FeV2Se4 (C2/m) / r2SCAN meta-GGA / total magnetic moment per atom 0.00 μ_B/atom
B2 H2 In2 O18 P4 Rb2 (#2) / r2SCAN meta-GGA / total magnetic moment per atom 0.00 μ_B/atom
iron ditelluride (FeTe2) (#58) / LAK / total magnetic moment per atom 0.00 μ_B/atom
Ag1 Dy1 Te2 (#113) / r2SCAN meta-GGA (remark: 4f moments left out) / total magnetic moment per atom 0.00 μ_B/atom
Sc2 Si4 W3 (#62) / r2SCAN meta-GGA / total magnetic moment per atom 0.00 μ_B/atom
Ce1 S4 Tl5 (#12) / r2SCAN meta-GGA / total magnetic moment per atom 0.00 μ_B/atom
F6 Hg3 O2 Ti1 (#166) / HSE06+D3 / total magnetic moment per atom 0.00 μ_B/atom
ZnAl2O4 spinel (Fd-3m) / r2SCAN+rVV10 / total magnetic moment per atom 0.00 μ_B/atom
La5Te4I (R-3m) / r2SCAN+rVV10 / total magnetic moment per atom 0.00 μ_B/atom
O8 Ta2 Zn3 (#15) / HSE06 hybrid DFT / total magnetic moment per atom 0.00 μ_B/atom
N1 Sc1 Ti2 (#65) / r2SCAN meta-GGA / total magnetic moment per atom 0.00 μ_B/atom
1T-TiSeS / r2SCAN+D4 / total magnetic moment per atom 0.00 μ_B/atom
C3 Ho2 Mo2 (#12) / r2SCAN meta-GGA (remark: 4f moments left out) / total magnetic moment per atom 0.00 μ_B/atom
Hf6 O35 Se1 Sr24 (#1) / r2SCAN meta-GGA / total magnetic moment per atom 0.00 μ_B/atom
Ag3 Cu1 S2 (#88) / HSE06 hybrid DFT / total magnetic moment per atom 0.00 μ_B/atom
Bi3 O2 Se3 (#139) / r2SCAN+D4 / total magnetic moment per atom 0.00 μ_B/atom